## K2PtSb2 (#63), (100) surface plane, 13.8 Å film
HSE06 results
remark: doubtful: the cells may differ in a second way, such as a distortion that only some of them made, so their differences needn't come from the stated change
calculated energy gap: 1.3 eV

## Ca3NiMnO6 (#167)
mBEEF results
remark: not the ground state
net magnetic moment μ: 0.5 μB per atom

## AgNCO (#148), neutral carbon on the nitrogen site (C_N), 24-atom cell
HSE06 results
calculated largest E_g near the Fermi energy: 2.161 eV
calculated energy gap between occupied and unoccupied states: 1.383 eV
total magnetization of the cell: 1 μB
largest on-site spin moment: 0.203 μB

## Na2YScSe4 (#10)
HSE06 results
unit cell dimension a: 6.974 Å
lattice parameter b: 4.024 Å
unit-cell parameter c: 7.316 Å
ρ: 4.228 g cm⁻³
mean nearest-neighbour distance: 2.825 Å
average nearest-neighbor distance around Sc (CN = 6): 2.750 Å

## Sc4GeS2 (#11), lead dopant on a germanium site (Pb_Ge), 1 in 4
r²SCAN+rVV10 results
mean density of states in a window of roughly ±0.4 eV centred on E_F: 0.601 states/eV per atom

## Ag3InAl2Se6 (#82), lead dopant on an aluminum site (Pb_Al) (site 3 of 3), 1 in 4
HSE06 results
calculated largest E_g near the Fermi energy: 1.189 eV
calculated energy gap between occupied and unoccupied states: 0.000 eV

## SrZnO2 (Pna21), N substituting for O (site 1 of 2), 1 in 16
HSE06 results
remark: doubtful: it includes the strain energy of another functional's geometry
ΔE_sub: 5.3 eV

## Mg4Al3GaS10 (#8)
TM results
calculated energy gap: 1.9 eV

## Cd2ZnSeTe2 (#119)
HSE06 results
unit cell dimension a: 4.439 Å
unit-cell parameter c: 18.90 Å
ρ: 5.568 g cm⁻³
mean nearest-neighbour distance: 2.677 Å
minimum nearest-neighbour distance: 2.673 Å

## Hf2GaN (#160), (11-20) surface plane, 7.9 Å film
PBEsol results
mean density of states in a window of roughly ±0.2 eV centred on E_F: 0.644 states/eV per atom

## SrGe2P2 (R-3m), sheet, 2 layers
rVV10 results
valence band maximum below the vacuum level: 4.2 eV

## Cr2Pt6B, slab model of the (111) surface, about 14 Å thick (on the ordered crystal's own axes), with Mo for the outermost Cr
r2SCAN results
mean density of states in a window of roughly ±0.2 eV centred on E_F: 0.694 states/eV per atom
near-E_F spin polarization: 62.02 %
largest on-site spin moment: 3.689 μB

## Mg2Zn3S3Te2 (#160)
HSE06 results
unit cell dimension a: 4.126 Å
unit-cell parameter c: 50.14 Å

## Ca5Zn4Ge (#123), (110) surface plane, 10.1 Å film
LDA results
WF: 2.3 eV

## Mg3Cu2Zn2P4 (P-3m1), neutral Cu-on-Zn antisite, 33-atom cell
r²SCAN+D3(BJ)-ATM results
mean density of states in a window of roughly ±0.4 eV centred on E_F: 0.102 states/eV per atom

## CaHfZrIr2 (I-4m2)
MS2 results
mean density of states in a window of roughly ±0.4 eV centred on E_F: 0.619 states/eV per atom

## KInTe2 (#140), (100) surface plane, 8.6 Å film
r2SCAN results
specific surface energy: 0.2 J/m²

## TiIr2Al8 (#71), lead dopant on an aluminum site (Pb_Al) (next to 7 Al, 3 Ir and 1 Ti), 4.17% Pb
r2SCAN results
remark: doubtful: the average over energy may be far from the value at the Fermi level itself, and can even change the other way
mean density of states in a window of roughly ±0.4 eV centred on E_F: 0.275 states/eV per atom

## RbHgBr3 (C2/m), (001) surface, 10.2 Å film
HSE06 results
mean nearest-neighbour distance: 2.785 Å
slab thickness d between the centres of the outermost atoms: 8.054 Å
minimum nearest-neighbour distance: 2.556 Å

## Cu2GeSeTe2 (#44), (010) surface plane, 12.3 Å film
LDA results
remark: doubtful
mean density of states in a window of roughly ±0.2 eV centred on E_F: 0.324 states/eV per atom

## Ge7S2SeTe4 (#8)
PBEsol results
unit cell dimension a: 6.968 Å
lattice parameter b: 4.023 Å
unit-cell parameter c: 23.59 Å

## Mg2Al2Se3Te2 (#164), atomically thin sheet, 2 layers
MACE-MPA-0+D3(BJ) (machine-learned potential) results
cleavage energy E_cl: 0.2 J/m²

## Ti2Ir2Co2ZnGa (#115), lithium dopant on a zinc site (Li_Zn), 1 in 4
PBEsol results
mean density of states in a window of roughly ±0.4 eV centred on E_F: 0.468 states/eV per atom
near-E_F spin polarization: 30.68 %
total magnetization of the cell: 3.003 μB
largest on-site spin moment: 0.447 μB

## Sr8Sb5Te (#82), neutral antimony vacancy (V_Sb) (site 2 of 2), 28-atom cell
r2SCAN results
mean density of states in a window of roughly ±0.4 eV centred on E_F: 0.102 states/eV per atom

## Sr3AgIn, slab model of the (001) surface, about 11 Å thick ({110} on the underlying tetragonal axes), with Ga for the outermost In
HISS results
WF: 2.9 eV

## SrLaO4 (Cm), (010) surface, 4.1 Å film
HISS results
calculated energy gap: 0.0 eV

## Fe3Sn (#221), (111) surface plane, 8.6 Å film
PET-OMat-S (machine-learned potential) results
specific surface energy: 1.2 J/m²

## Na2LiPSe4 (#82), (100) surface plane, 3.6 Å film
HISS results
calculated energy gap: 3.4 eV

## Sr2RhZn (#160)
HSE06 results
calculated energy gap: 0.0 eV

## RbBeCl3 (C2/m), F substituting for Cl (4-fold site), 1 in 18
HSE06 results
calculated largest E_g near the Fermi energy: 6.846 eV
calculated energy gap between occupied and unoccupied states: 6.846 eV

## LaYBC2 (#107), (100) surface plane, 9.4 Å film
PET-OMat-S (machine-learned potential) results
remark: doubtful: the cell's symmetry or starting geometry may have kept it from a lower structure
specific surface energy: 1.2 J/m²

## AgCuIn2Bi2 (#22)
PET-MAD-S 1.6 (machine-learned potential) results
incompressibility: 59 GPa